Calculated properties

With BEEF-vdW, we obtain for Nb5Ge (Cmmm) a magnetic moment of 0.0 μB/atom. Calculations on Zr2V2FeCo (C2/m) with r2SCAN yield a largest atomic moment of 1.94 μB, a magnetisation of 0.00 T, a size of the spin polarisation at Fermi level of 0.00 % and a lead of parallel spins over the best other order of -21 meV per magnetic atom. With r2SCAN, we obtain for a (21-31)-oriented surface of BaPd3Ag2 (P6/mmm) a surface energy of 1.1 J/m2. With r2SCAN, we obtain for a (21-30)-oriented surface of CaPd2Al3 (P6/mmm) a surface energy of 1.3 J/m2. With r2SCAN, we obtain for B19 MoRh (Pmma) a magnetic moment of 0.0 μB/atom. Calculations on Bi3SbS6 (P21/m) with HSE06 yield a calculated least direct gap of 1.89 eV and a calculated band gap with spin-orbit coupling of 1.47 eV. Calculations on a (010)-oriented surface of Ag2CdSiTeSe3 (Cm) with r2SCAN+rVV10 yield a surface energy of 0.5 J/m2. With r2SCAN, we obtain for a dilute Cu impurity in TiNb2Mo (F-43m) a heat of solution of Cu of -0.26 eV, a heat of solution of Cu at saturation of 0.09 eV, a change of volume by one atom of Cu of -5.5 Å³ and an excess of the heat at saturation over that from the element of 0.35 eV. Calculations on a (211)-oriented surface of MnFe3Co4 (Im-3m) with r2SCAN yield a surface energy of 2.9 J/m2. Calculations on a (10-2)-oriented surface of Mg4ZnSe5 (P2_1) with r2SCAN yield a surface energy of 0.5 J/m2. With r2SCAN, we obtain for interstitial H in CrB-type YSi (Cmcm) a binding energy of one added H atom of 0.50 eV, a volume that one added H atom takes up of 0.5 Å³ and a change of the cell's net moment with one H atom added of 0.00 μB. Calculations on the (100) surface of AuInTe2 (I-42d) with r2SCAN+rVV10 (remark: perhaps lowered by a distortion) yield a surface energy of 0.3 J/m2. With r2SCAN+rVV10, we obtain for MgZr(BO3)2 (R-3) a volume of 10 Å³/atom. Calculations on ZrMnB4 (Pbam) with revTPSS yield a formation energy of -0.8 eV/atom. With r2SCAN+rVV10, we obtain for orthorhombic potassium magnesium chloride a bulk modulus of 37 GPa. Calculations on Bi2Zr4O11 (C2/c) with r2SCAN yield a density of 6.22 g/cm³, an energy above competing phases of 66 meV/atom and a cohesive energy of 6.40 eV/atom.